Calculated properties

rev-vdW-DF2 gives the CHNH2/Ru(10-15) adsorption system a q_Bader(ads) of -0.20 e, a ΔΦ_ads at an area of 1.35 nm² per adsorbate of -0.48 eV and an ω_max of the adsorbate (harmonic) of 3440 1/cm.